Relaxed structures from a DFT study of F on N's site next to Sn on Ga's site in GaN (P63mc)

They can include metastable forms and reference structures, such as a clean host or a free molecule. Learned potentials proposed many of the starting structures, and made any amorphous part.

A periodic cell (FGa77N77Sn, charge +3), relaxed in HSE06:
156
Lattice="11.1469 -2.7582 5.178 -1.5924 -8.2745 10.356 6.3697 -5.5163 -10.356" pbc="T T T"
N 7.965 -6.431 -8.378
Ga 6.359 -7.358 -7.781
N 6.354 -7.366 -5.823
N 9.572 -7.371 -5.821
N 12.742 -7.357 -5.807
N 4.755 -4.604 -5.823
Ga 7.963 -6.504 -5.267
Ga 6.368 -9.205 -5.184
Ga 4.767 -6.442 -5.188
Ga 11.154 -6.44 -5.182
N 6.36 -9.218 -3.228
N 9.559 -9.22 -3.227
N 12.74 -9.196 -3.229
N 15.918 -9.197 -3.229
N 7.961 -6.556 -3.247
N 4.777 -6.433 -3.226
N 11.142 -6.434 -3.223
N 3.157 -3.669 -3.229
N 6.264 -3.618 -3.246
Sn 7.962 -4.597 -2.891
Ga 4.763 -10.128 -2.588
Ga 7.958 -10.126 -2.588
Ga 11.16 -10.13 -2.595
Ga 14.33 -10.115 -2.589
Ga 6.315 -7.413 -2.594
Ga 9.605 -7.415 -2.593
Ga 12.75 -7.365 -2.592
Ga 15.911 -7.363 -2.604
Ga 4.698 -4.612 -2.593
F 7.962 -4.597 -0.682
N 6.368 -12.87 -0.625
N 4.767 -10.125 -0.636
N 7.961 -10.109 -0.631
N 11.16 -10.12 -0.644
N 14.329 -10.114 -0.637
N 3.187 -7.353 -0.64
N 6.353 -7.359 -0.645
N 9.565 -7.36 -0.644
N 12.728 -7.354 -0.64
N 4.763 -4.605 -0.644
N 11.158 -4.605 -0.642
N 3.182 -1.837 -0.629
Ga 4.775 -11.961 0.015
Ga 7.954 -11.95 0.011
Ga 11.155 -11.954 -0.001
Ga 14.329 -11.948 0
Ga 6.347 -9.239 0.002
Ga 9.578 -9.242 0.002
Ga 12.743 -9.196 -0.001
Ga 4.757 -6.445 0.02
Ga 11.158 -6.444 0.02
Ga 14.315 -6.435 -0.006
Ga 3.13 -3.673 0.005
Ga 1.587 -0.911 0.016
Ga 7.959 -6.736 0.099
Ga 6.107 -3.527 0.101
N 9.561 -14.713 1.948
N 11.151 -11.951 1.948
N 3.191 -9.188 1.948
N 6.372 -9.186 1.947
N 9.558 -9.188 1.947
N 12.737 -9.193 1.949
N 3.189 -3.682 1.949
N 4.78 -11.953 1.978
N 7.96 -11.951 1.975
N 14.332 -11.954 1.951
N 1.597 -6.431 1.95
N 4.778 -6.435 1.957
N 7.958 -6.44 1.955
N 11.136 -6.431 1.957
N 6.365 -3.676 1.956
N 9.555 -3.677 1.959
Ga 6.371 -12.869 2.599
Ga 9.568 -12.871 2.577
Ga 12.74 -12.864 2.591
Ga 4.775 -10.101 2.577
Ga 7.966 -10.1 2.578
Ga 11.151 -10.116 2.589
Ga 14.317 -10.121 2.587
Ga 3.177 -7.355 2.591
Ga 6.345 -7.362 2.614
Ga 9.572 -7.363 2.613
Ga 12.723 -7.363 2.588
Ga 1.59 -4.598 2.591
Ga 4.757 -4.612 2.614
Ga 7.96 -4.598 2.585
Ga 11.165 -4.608 2.62
Ga 3.194 -1.846 2.579
Ga 6.374 -1.816 2.615
N 9.577 -12.879 4.533
N 12.745 -12.873 4.539
N 1.603 -10.116 4.538
N 4.777 -10.091 4.535
N 7.969 -10.09 4.533
N 11.148 -10.113 4.539
N 6.37 -7.353 4.549
N 12.726 -7.36 4.536
N 3.183 -7.348 4.541
N 9.552 -7.348 4.546
N 1.592 -4.596 4.541
N 4.783 -4.602 4.547
N 7.961 -4.598 4.521
N 14.331 -15.632 4.555
N 6.371 -12.87 4.634
N 11.149 -4.594 4.555
Ga 4.716 -11.918 5.089
Ga 8.024 -11.917 5.09
Ga 12.74 -14.706 5.183
Ga 14.328 -11.952 5.176
Ga 11.167 -11.947 5.171
Ga 3.181 -9.176 5.174
Ga 6.373 -9.187 5.174
Ga 9.57 -9.182 5.175
Ga 12.737 -9.197 5.178
Ga 1.594 -6.431 5.179
Ga 4.775 -6.44 5.184
Ga 7.96 -6.431 5.181
Ga 11.142 -6.434 5.185
Ga 3.189 -3.697 5.176
Ga 6.373 -3.681 5.18
Ga 9.549 -3.681 5.18
N 12.735 -14.707 7.131
N 8.066 -11.893 7.11
N 11.171 -11.944 7.127
N 3.164 -9.177 7.13
N 6.371 -9.2 7.133
N 9.572 -9.177 7.127
N 1.581 -6.437 7.131
N 4.777 -6.446 7.132
N 7.961 -6.434 7.128
N 11.153 -6.433 7.129
Ga 9.633 -12.886 7.764
Ga 12.76 -12.871 7.761
Ga 1.581 -10.107 7.772
Ga 11.16 -10.105 7.765
Ga 4.751 -10.039 7.765
Ga 7.989 -10.04 7.766
Ga -0.003 -7.354 7.777
Ga 3.173 -7.337 7.767
Ga 6.373 -7.344 7.766
Ga 9.561 -7.337 7.761
N 4.778 -10.098 9.713
N 7.959 -10.102 9.714
N 11.144 -10.113 9.72
N 6.372 -7.362 9.717
N 3.181 -7.338 9.721
N 9.55 -7.347 9.713
Ga 11.196 -11.942 10.363
Ga 3.154 -9.151 10.36
Ga 6.371 -9.176 10.379
Ga 9.584 -9.156 10.362
Ga 8.221 -11.803 10.46
N 11.138 -11.95 12.309
N 6.37 -9.196 12.316
N 9.547 -9.205 12.307
Ga 7.958 -10.091 12.977

A periodic cell (FGa77N77Sn, charge +1), relaxed in HSE06:
156
Lattice="11.1469 -2.7582 5.178 -1.5924 -8.2745 10.356 6.3697 -5.5163 -10.356" pbc="T T T"
N 7.962 -6.436 -8.4
Ga 6.367 -7.354 -7.77
N 9.559 -7.358 -5.816
N 12.74 -7.357 -5.816
N 6.371 -7.347 -5.816
N 4.766 -4.599 -5.83
Ga 6.38 -9.185 -5.183
Ga 4.772 -6.434 -5.19
Ga 7.966 -6.449 -5.209
Ga 11.151 -6.434 -5.188
N 6.334 -3.658 -3.272
N 6.372 -9.195 -3.232
N 9.554 -9.199 -3.232
N 12.737 -9.193 -3.224
N 15.922 -9.198 -3.226
N 4.772 -6.433 -3.235
N 7.963 -6.436 -3.219
N 11.151 -6.434 -3.234
N 3.178 -3.673 -3.229
Ga 7.962 -4.557 -2.888
Ga 4.778 -10.109 -2.585
Ga 7.961 -10.113 -2.589
Ga 11.148 -10.116 -2.587
Ga 14.329 -10.116 -2.591
Ga 6.346 -7.367 -2.603
Ga 9.577 -7.371 -2.603
Ga 12.744 -7.356 -2.593
Ga 15.916 -7.359 -2.602
Ga 4.766 -4.598 -2.614
F 7.96 -3.693 -1.069
N 6.31 -7.413 -0.652
N 9.612 -7.418 -0.652
N 4.779 -4.598 -0.653
N 11.146 -4.599 -0.652
N 6.365 -12.873 -0.634
N 4.767 -10.128 -0.635
N 7.958 -10.114 -0.635
N 11.158 -10.125 -0.638
N 14.332 -10.11 -0.64
N 3.173 -7.354 -0.641
N 12.747 -7.353 -0.641
N 3.174 -1.834 -0.638
Ga 4.771 -11.96 0.001
Ga 11.153 -11.955 -0.003
Ga 7.951 -11.946 0.003
Ga 14.335 -11.945 -0.002
Ga 6.358 -9.225 0.007
Ga 9.564 -9.231 0.007
Ga 12.74 -9.195 -0.004
Ga 4.755 -6.449 0.003
Ga 11.165 -6.449 0.002
Ga 14.331 -6.433 -0.006
Sn 7.962 -6.248 -0.028
Ga 3.161 -3.671 -0.005
Ga 6.216 -3.561 0.045
Ga 1.582 -0.917 0.002
N 11.151 -11.955 1.948
N 3.183 -9.191 1.948
N 12.737 -9.193 1.949
N 3.192 -3.679 1.946
N 6.377 -3.675 1.949
N 9.55 -14.708 1.955
N 4.774 -11.957 1.957
N 7.96 -11.952 1.958
N 14.335 -11.95 1.951
N 6.364 -9.203 1.954
N 9.56 -9.205 1.956
N 1.594 -6.433 1.95
N 4.781 -6.439 1.952
N 11.14 -6.438 1.952
N 9.546 -3.675 1.951
N 7.961 -6.48 2.077
Ga 6.368 -12.871 2.587
Ga 9.56 -12.868 2.581
Ga 12.743 -12.867 2.586
Ga 4.77 -10.114 2.58
Ga 7.961 -10.109 2.586
Ga 11.151 -10.121 2.589
Ga 14.325 -10.113 2.584
Ga 3.18 -7.355 2.588
Ga 6.347 -7.384 2.627
Ga 9.575 -7.384 2.624
Ga 12.738 -7.358 2.584
Ga 1.595 -4.597 2.588
Ga 4.771 -4.608 2.597
Ga 7.961 -4.607 2.615
Ga 11.152 -4.607 2.597
Ga 3.185 -1.84 2.585
Ga 6.371 -1.82 2.597
N 14.327 -15.635 4.544
N 9.569 -12.874 4.529
N 12.741 -12.873 4.537
N 1.595 -10.112 4.536
N 4.773 -10.1 4.531
N 7.964 -10.097 4.536
N 11.146 -10.115 4.541
N 12.736 -7.356 4.537
N 3.186 -7.35 4.539
N 1.597 -4.593 4.538
N 4.782 -4.599 4.54
N 11.141 -4.597 4.542
N 6.372 -12.865 4.557
N 6.359 -7.364 4.569
N 9.566 -7.359 4.565
N 7.959 -4.594 4.552
Ga 4.747 -11.935 5.125
Ga 7.994 -11.933 5.128
Ga 12.738 -14.708 5.176
Ga 11.156 -11.951 5.174
Ga 14.33 -11.953 5.174
Ga 3.183 -9.185 5.175
Ga 6.367 -9.2 5.19
Ga 9.56 -9.195 5.187
Ga 12.732 -9.195 5.177
Ga 1.6 -6.43 5.178
Ga 4.774 -6.437 5.188
Ga 7.961 -6.442 5.177
Ga 11.149 -6.434 5.186
Ga 3.189 -3.683 5.174
Ga 6.368 -3.676 5.185
Ga 9.551 -3.68 5.183
N 12.736 -14.708 7.125
N 7.996 -11.933 7.086
N 11.152 -11.949 7.128
N 3.175 -9.186 7.128
N 6.368 -9.204 7.145
N 9.561 -9.19 7.136
N 1.588 -6.433 7.129
N 4.775 -6.437 7.136
N 7.962 -6.437 7.13
N 11.154 -6.431 7.134
Ga 9.566 -12.873 7.742
Ga 12.743 -12.87 7.76
Ga 1.587 -10.108 7.764
Ga 4.764 -10.097 7.769
Ga 7.973 -10.099 7.772
Ga 11.152 -10.109 7.767
Ga 0.001 -7.352 7.77
Ga 6.37 -7.353 7.766
Ga 3.179 -7.347 7.768
Ga 9.558 -7.347 7.763
N 8.011 -10.05 9.733
N 11.155 -10.107 9.72
N 4.729 -10.047 9.731
N 6.376 -7.351 9.717
N 3.173 -7.329 9.719
N 9.567 -7.327 9.715
Ga 11.17 -11.943 10.352
Ga 8.115 -11.837 10.403
Ga 6.371 -9.176 10.356
Ga 3.146 -9.146 10.362
Ga 9.592 -9.144 10.364
N 11.138 -11.951 12.303
N 6.371 -9.193 12.307
N 9.559 -9.189 12.314
Ga 7.962 -10.094 12.956

A periodic cell (FGa77N77Sn, charge +3), relaxed in DD-r2SCAN (18.4% exact exchange):
156
Lattice="11.0986 -2.7462 5.1569 -1.5855 -8.2385 10.3138 6.342 -5.4924 -10.3138" pbc="T T T"
N 7.931 -6.403 -8.345
Ga 6.332 -7.326 -7.75
N 6.326 -7.334 -5.8
N 9.531 -7.339 -5.799
N 12.687 -7.326 -5.785
N 4.734 -4.584 -5.8
Ga 6.339 -9.166 -5.164
Ga 7.928 -6.476 -5.245
Ga 4.746 -6.414 -5.168
Ga 11.106 -6.413 -5.162
N 6.332 -9.18 -3.216
N 9.517 -9.181 -3.215
N 12.684 -9.156 -3.217
N 15.849 -9.157 -3.216
N 7.926 -6.53 -3.234
N 4.756 -6.406 -3.214
N 11.094 -6.406 -3.212
N 3.142 -3.653 -3.217
N 6.235 -3.601 -3.233
Sn 7.927 -4.577 -2.871
Ga 4.742 -10.085 -2.578
Ga 7.923 -10.082 -2.578
Ga 11.112 -10.086 -2.585
Ga 14.267 -10.071 -2.579
Ga 6.287 -7.383 -2.584
Ga 9.563 -7.384 -2.583
Ga 12.694 -7.333 -2.583
Ga 15.842 -7.331 -2.594
Ga 4.676 -4.592 -2.584
F 7.926 -4.578 -0.672
N 6.341 -12.814 -0.624
N 4.747 -10.081 -0.634
N 7.927 -10.065 -0.63
N 11.11 -10.075 -0.643
N 14.266 -10.07 -0.636
N 3.173 -7.321 -0.639
N 6.326 -7.325 -0.644
N 9.522 -7.326 -0.643
N 12.672 -7.322 -0.639
N 4.745 -4.585 -0.643
N 11.107 -4.585 -0.641
N 3.169 -1.83 -0.628
Ga 4.755 -11.909 0.015
Ga 7.92 -11.898 0.01
Ga 11.106 -11.901 -0.002
Ga 14.266 -11.896 -0.001
Ga 6.32 -9.198 0.001
Ga 9.536 -9.2 0.001
Ga 12.687 -9.156 -0.002
Ga 4.736 -6.418 0.019
Ga 11.109 -6.416 0.018
Ga 14.252 -6.407 -0.007
Ga 3.118 -3.658 0.004
Ga 1.581 -0.907 0.015
Ga 7.924 -6.7 0.097
Ga 6.086 -3.516 0.098
N 9.519 -14.65 1.939
N 11.102 -11.899 1.938
N 14.27 -11.902 1.942
N 12.682 -9.153 1.94
N 3.177 -9.148 1.938
N 6.344 -9.146 1.938
N 9.516 -9.147 1.938
N 1.59 -6.403 1.941
N 4.757 -6.407 1.947
N 7.923 -6.411 1.945
N 11.087 -6.403 1.947
N 3.175 -3.666 1.939
N 6.338 -3.66 1.946
N 9.512 -3.662 1.95
N 4.759 -11.901 1.97
N 7.926 -11.899 1.966
Ga 6.343 -12.814 2.59
Ga 9.527 -12.815 2.566
Ga 12.685 -12.808 2.579
Ga 4.755 -10.057 2.566
Ga 7.931 -10.057 2.567
Ga 11.102 -10.072 2.577
Ga 14.255 -10.077 2.575
Ga 3.164 -7.323 2.579
Ga 6.318 -7.33 2.603
Ga 9.529 -7.331 2.601
Ga 12.667 -7.331 2.576
Ga 1.583 -4.578 2.579
Ga 4.737 -4.593 2.603
Ga 7.925 -4.578 2.575
Ga 11.115 -4.588 2.609
Ga 3.18 -1.838 2.568
Ga 6.347 -1.808 2.604
N 14.269 -15.564 4.536
N 9.535 -12.824 4.514
N 12.689 -12.817 4.519
N 1.595 -10.072 4.518
N 11.099 -10.069 4.519
N 4.755 -10.047 4.515
N 7.935 -10.047 4.513
N 3.168 -7.316 4.521
N 6.342 -7.321 4.529
N 9.511 -7.316 4.526
N 12.671 -7.328 4.516
N 1.584 -4.576 4.521
N 4.762 -4.582 4.527
N 7.927 -4.578 4.503
N 11.1 -4.574 4.535
N 6.343 -12.814 4.614
Ga 4.696 -11.866 5.069
Ga 7.989 -11.866 5.07
Ga 11.119 -11.896 5.149
Ga 12.684 -14.642 5.162
Ga 14.266 -11.9 5.154
Ga 12.682 -9.158 5.156
Ga 3.166 -9.137 5.152
Ga 6.346 -9.146 5.152
Ga 9.528 -9.141 5.153
Ga 1.586 -6.404 5.157
Ga 4.754 -6.412 5.162
Ga 7.926 -6.403 5.159
Ga 11.094 -6.406 5.163
Ga 3.175 -3.681 5.154
Ga 6.345 -3.665 5.158
Ga 9.508 -3.665 5.159
N 12.68 -14.643 7.101
N 11.123 -11.892 7.096
N 8.033 -11.841 7.08
N 6.343 -9.161 7.102
N 3.149 -9.137 7.1
N 9.531 -9.137 7.097
N 1.574 -6.409 7.1
N 4.756 -6.419 7.101
N 7.927 -6.407 7.098
N 11.105 -6.405 7.099
Ga 9.592 -12.829 7.732
Ga 12.704 -12.815 7.729
Ga 1.573 -10.063 7.739
Ga 11.112 -10.061 7.732
Ga 4.73 -9.995 7.732
Ga 7.955 -9.996 7.733
Ga -0.003 -7.322 7.745
Ga 3.158 -7.305 7.734
Ga 6.345 -7.312 7.734
Ga 9.519 -7.305 7.729
N 4.759 -10.056 9.672
N 7.922 -10.06 9.673
N 11.094 -10.07 9.678
N 3.167 -7.307 9.68
N 6.344 -7.33 9.676
N 9.508 -7.316 9.672
Ga 11.146 -11.891 10.32
Ga 3.141 -9.113 10.316
Ga 6.343 -9.136 10.336
Ga 9.541 -9.118 10.319
Ga 8.179 -11.755 10.416
N 11.088 -11.899 12.258
N 6.342 -9.156 12.265
N 9.505 -9.166 12.256
Ga 7.923 -10.048 12.923

A periodic cell (FGa77N77Sn, charge +1), relaxed in DD-r2SCAN (18.4% exact exchange):
156
Lattice="11.0986 -2.7462 5.1569 -1.5855 -8.2385 10.3138 6.342 -5.4924 -10.3138" pbc="T T T"
N 7.927 -6.409 -8.364
Ga 6.34 -7.323 -7.736
N 6.343 -7.316 -5.79
N 9.517 -7.327 -5.791
N 12.684 -7.326 -5.791
N 4.745 -4.58 -5.805
Ga 6.352 -9.146 -5.16
Ga 4.751 -6.407 -5.166
Ga 7.931 -6.422 -5.184
Ga 11.102 -6.408 -5.165
N 6.306 -3.643 -3.257
N 6.345 -9.156 -3.217
N 9.512 -9.161 -3.218
N 12.681 -9.155 -3.209
N 15.852 -9.159 -3.211
N 4.751 -6.406 -3.22
N 7.928 -6.407 -3.202
N 11.102 -6.408 -3.22
N 3.164 -3.658 -3.215
Ga 7.927 -4.536 -2.87
Ga 4.757 -10.067 -2.573
Ga 7.927 -10.071 -2.576
Ga 11.099 -10.074 -2.574
Ga 14.266 -10.073 -2.579
Ga 6.319 -7.336 -2.591
Ga 9.536 -7.34 -2.59
Ga 12.688 -7.325 -2.581
Ga 15.846 -7.329 -2.589
Ga 4.744 -4.579 -2.602
F 7.925 -3.666 -1.071
N 6.337 -12.819 -0.63
N 4.745 -10.086 -0.631
N 7.923 -10.072 -0.631
N 11.109 -10.082 -0.634
N 14.269 -10.067 -0.636
N 6.282 -7.383 -0.648
N 9.57 -7.388 -0.648
N 3.158 -7.323 -0.638
N 12.692 -7.322 -0.637
N 4.76 -4.579 -0.649
N 11.094 -4.58 -0.648
N 3.16 -1.827 -0.634
Ga 4.75 -11.91 0.003
Ga 7.916 -11.895 0.005
Ga 11.104 -11.904 -0.001
Ga 14.273 -11.894 -0.001
Ga 6.33 -9.187 0.009
Ga 9.522 -9.192 0.01
Ga 12.685 -9.156 -0.002
Ga 4.733 -6.422 0.004
Ga 11.117 -6.423 0.003
Ga 14.269 -6.406 -0.004
Sn 7.928 -6.221 -0.025
Ga 3.149 -3.656 -0.003
Ga 6.195 -3.547 0.043
Ga 1.575 -0.914 0.004
N 9.508 -14.646 1.949
N 4.753 -11.906 1.95
N 11.103 -11.905 1.942
N 14.273 -11.9 1.944
N 3.169 -9.152 1.941
N 6.336 -9.165 1.948
N 9.518 -9.167 1.95
N 12.681 -9.154 1.942
N 1.587 -6.406 1.944
N 4.761 -6.412 1.945
N 11.091 -6.411 1.945
N 3.179 -3.665 1.939
N 6.351 -3.66 1.94
N 9.502 -3.66 1.942
N 7.925 -11.901 1.952
N 7.926 -6.454 2.072
Ga 6.341 -12.817 2.579
Ga 9.518 -12.813 2.572
Ga 12.687 -12.812 2.578
Ga 4.749 -10.072 2.572
Ga 7.926 -10.067 2.578
Ga 11.103 -10.078 2.58
Ga 14.263 -10.07 2.575
Ga 6.319 -7.354 2.618
Ga 9.533 -7.354 2.616
Ga 3.167 -7.324 2.579
Ga 12.682 -7.327 2.576
Ga 1.588 -4.578 2.579
Ga 4.752 -4.589 2.587
Ga 7.926 -4.588 2.608
Ga 11.102 -4.587 2.587
Ga 3.17 -1.834 2.577
Ga 6.343 -1.814 2.587
N 14.265 -15.569 4.526
N 6.344 -12.81 4.541
N 9.527 -12.819 4.513
N 12.686 -12.818 4.52
N 1.587 -10.069 4.519
N 4.752 -10.058 4.515
N 7.929 -10.055 4.52
N 11.097 -10.072 4.524
N 3.172 -7.319 4.522
N 9.524 -7.329 4.549
N 12.682 -7.325 4.52
N 1.59 -4.575 4.521
N 4.762 -4.58 4.522
N 7.924 -4.576 4.536
N 11.092 -4.579 4.524
N 6.332 -7.333 4.553
Ga 4.727 -11.884 5.107
Ga 7.959 -11.882 5.11
Ga 12.683 -14.646 5.156
Ga 11.107 -11.9 5.155
Ga 14.267 -11.903 5.154
Ga 6.339 -9.162 5.171
Ga 9.519 -9.157 5.168
Ga 12.677 -9.156 5.158
Ga 3.169 -9.146 5.156
Ga 1.592 -6.403 5.158
Ga 4.753 -6.41 5.169
Ga 7.927 -6.415 5.159
Ga 11.101 -6.407 5.167
Ga 3.175 -3.668 5.154
Ga 6.34 -3.661 5.166
Ga 9.509 -3.665 5.165
N 12.681 -14.645 7.097
N 7.962 -11.882 7.059
N 11.103 -11.898 7.101
N 6.34 -9.165 7.118
N 9.519 -9.151 7.108
N 3.161 -9.147 7.1
N 1.581 -6.406 7.101
N 4.754 -6.41 7.108
N 7.927 -6.411 7.103
N 11.106 -6.404 7.106
Ga 9.524 -12.818 7.713
Ga 12.687 -12.816 7.73
Ga 1.579 -10.065 7.734
Ga 4.742 -10.054 7.74
Ga 7.939 -10.055 7.743
Ga 11.103 -10.066 7.737
Ga 0 -7.322 7.74
Ga 3.165 -7.316 7.738
Ga 6.343 -7.322 7.736
Ga 9.517 -7.316 7.734
N 11.106 -10.065 9.682
N 4.708 -10.003 9.693
N 7.976 -10.006 9.695
N 3.159 -7.298 9.681
N 6.348 -7.319 9.679
N 9.526 -7.296 9.677
Ga 11.119 -11.892 10.311
Ga 3.132 -9.108 10.322
Ga 6.343 -9.136 10.315
Ga 9.55 -9.105 10.324
Ga 8.073 -11.788 10.359
N 11.088 -11.901 12.254
N 6.343 -9.154 12.258
N 9.517 -9.151 12.265
Ga 7.927 -10.052 12.904

A periodic cell (FGa77N77Sn, charge +3), relaxed in r2SCAN:
156
Lattice="11.1433 -2.7573 5.1844 -1.5919 -8.2718 10.3687 6.3676 -5.5145 -10.3687" pbc="T T T"
N 7.962 -6.429 -8.392
Ga 6.357 -7.356 -7.791
N 6.351 -7.364 -5.832
N 9.569 -7.369 -5.831
N 12.738 -7.355 -5.816
N 4.753 -4.603 -5.832
Ga 7.96 -6.501 -5.273
Ga 6.365 -9.202 -5.19
Ga 4.765 -6.44 -5.194
Ga 11.15 -6.439 -5.189
N 7.958 -6.562 -3.254
N 6.256 -3.613 -3.254
N 6.357 -9.217 -3.234
N 9.556 -9.218 -3.233
N 12.736 -9.194 -3.235
N 15.913 -9.195 -3.236
N 4.775 -6.432 -3.233
N 11.139 -6.433 -3.23
N 3.155 -3.668 -3.236
Sn 7.959 -4.596 -2.88
Ga 4.761 -10.125 -2.591
Ga 7.955 -10.122 -2.591
Ga 11.157 -10.127 -2.598
Ga 14.325 -10.111 -2.592
Ga 6.311 -7.412 -2.597
Ga 9.602 -7.414 -2.596
Ga 12.746 -7.363 -2.595
Ga 15.906 -7.36 -2.607
Ga 4.695 -4.611 -2.596
F 7.958 -4.596 -0.664
N 6.366 -12.865 -0.629
N 4.766 -10.121 -0.639
N 7.959 -10.106 -0.635
N 11.155 -10.116 -0.647
N 14.324 -10.111 -0.641
N 3.186 -7.351 -0.643
N 6.351 -7.356 -0.648
N 9.562 -7.357 -0.647
N 12.724 -7.352 -0.643
N 4.763 -4.604 -0.648
N 11.153 -4.604 -0.645
N 3.181 -1.837 -0.633
Ga 4.774 -11.957 0.015
Ga 7.952 -11.947 0.011
Ga 11.151 -11.95 -0.001
Ga 14.324 -11.944 0
Ga 6.346 -9.235 0.003
Ga 9.574 -9.238 0.003
Ga 12.738 -9.193 -0.001
Ga 4.755 -6.444 0.021
Ga 11.155 -6.443 0.02
Ga 14.31 -6.433 -0.006
Ga 3.131 -3.672 0.006
Ga 1.587 -0.91 0.015
Ga 7.956 -6.727 0.099
Ga 6.111 -3.529 0.1
N 9.557 -14.708 1.949
N 11.147 -11.947 1.948
N 3.19 -9.185 1.948
N 6.37 -9.184 1.948
N 9.555 -9.185 1.948
N 12.733 -9.19 1.95
N 3.187 -3.681 1.949
N 14.327 -11.95 1.951
N 4.778 -11.949 1.977
N 7.958 -11.947 1.974
N 1.596 -6.429 1.95
N 4.776 -6.433 1.958
N 7.955 -6.438 1.956
N 11.133 -6.429 1.957
N 6.363 -3.674 1.957
N 9.552 -3.676 1.961
Ga 6.368 -12.865 2.601
Ga 9.565 -12.867 2.58
Ga 12.736 -12.859 2.595
Ga 4.774 -10.099 2.581
Ga 7.963 -10.098 2.581
Ga 11.147 -10.113 2.592
Ga 14.312 -10.118 2.59
Ga 3.176 -7.352 2.595
Ga 6.343 -7.36 2.617
Ga 9.568 -7.361 2.616
Ga 12.719 -7.36 2.592
Ga 1.589 -4.597 2.594
Ga 4.755 -4.611 2.617
Ga 7.957 -4.596 2.588
Ga 11.161 -4.607 2.623
Ga 3.193 -1.845 2.582
Ga 6.372 -1.815 2.618
N 9.574 -12.875 4.537
N 12.741 -12.869 4.543
N 1.601 -10.113 4.541
N 4.774 -10.087 4.538
N 7.967 -10.087 4.536
N 11.144 -10.109 4.543
N 12.722 -7.358 4.54
N 3.181 -7.346 4.544
N 9.549 -7.345 4.549
N 1.591 -4.595 4.545
N 7.959 -4.596 4.524
N 14.326 -15.626 4.558
N 6.368 -12.866 4.631
N 6.368 -7.351 4.552
N 4.781 -4.601 4.551
N 11.145 -4.592 4.558
Ga 4.716 -11.915 5.095
Ga 8.02 -11.915 5.096
Ga 12.735 -14.701 5.19
Ga 11.163 -11.944 5.178
Ga 14.323 -11.948 5.183
Ga 3.179 -9.174 5.181
Ga 6.371 -9.184 5.181
Ga 9.567 -9.179 5.181
Ga 12.733 -9.194 5.185
Ga 1.593 -6.429 5.185
Ga 4.773 -6.438 5.191
Ga 7.958 -6.429 5.187
Ga 11.138 -6.432 5.191
Ga 3.187 -3.696 5.182
Ga 6.371 -3.68 5.186
Ga 9.546 -3.68 5.186
N 12.731 -14.703 7.138
N 8.069 -11.886 7.115
N 11.168 -11.94 7.133
N 3.162 -9.174 7.136
N 6.368 -9.197 7.139
N 9.569 -9.173 7.134
N 1.58 -6.435 7.137
N 4.775 -6.444 7.138
N 7.959 -6.432 7.134
N 11.149 -6.43 7.136
Ga 9.632 -12.882 7.774
Ga 12.756 -12.867 7.771
Ga 1.58 -10.104 7.782
Ga 11.156 -10.101 7.775
Ga 4.749 -10.034 7.774
Ga 7.987 -10.035 7.775
Ga -0.003 -7.351 7.786
Ga 3.172 -7.334 7.776
Ga 6.37 -7.341 7.776
Ga 9.557 -7.334 7.771
N 4.778 -10.095 9.723
N 7.954 -10.099 9.723
N 11.14 -10.11 9.729
N 6.37 -7.36 9.727
N 3.181 -7.337 9.731
N 9.546 -7.345 9.723
Ga 11.191 -11.938 10.376
Ga 6.368 -9.172 10.392
Ga 9.58 -9.154 10.375
Ga 3.153 -9.15 10.373
Ga 8.212 -11.803 10.472
N 11.134 -11.946 12.322
N 6.368 -9.192 12.329
N 9.544 -9.202 12.321
Ga 7.955 -10.088 12.992
